formula	case	functional	remark	E_TS − E_IS, with the reactants adsorbed separately as the initial state [eV]
reaction Al(CH3CH(CH2)CH3)3Cl* + ZrCl3* → Al(CH3CH(CH2)CH3)2Cl* + Zr(CH3CH(CH2)CH3)Cl3* on Al-terminated D023-ZrAl3(110)	-	r2SCAN+rVV10//rev-vdW-DF2	the same calculation in rev-vdW-DF2 missed its lab check	0.57
reaction Rh(C2H4)2(acac)* + O* → Rh(CH3C(O)CHC(CH2)O)(C2H4)2* + OH* on Rh(100)	acac: acetylacetonate	r2SCAN+rVV10//rev-vdW-DF2	the same calculation in rev-vdW-DF2 missed its lab check	0.98
reaction Ir(cod)(Cp)* + O* → Ir(cyclo[CCHCHCHCH])(cod)* + OH* on Ir(211) precovered with 7.7 O per nm²	1.82 nm² cell, cod: 1,5-cyclooctadiene	RPBE//rev-vdW-DF2	the barrier may be too low, as DFT didn't follow the whole path	0.84
Langmuir–Hinshelwood step Ru(acac)2* + O* → Ru(acac)* + CH₃C(O)₂CHC(CH₃)O* over Ru(101̄1)	acac: acetylacetonate	optB88-vdW//rev-vdW-DF2	the same calculation in rev-vdW-DF2 missed its lab check; the path may rise further; a much lower path may exist; only an estimate, as no saddle converged	2.19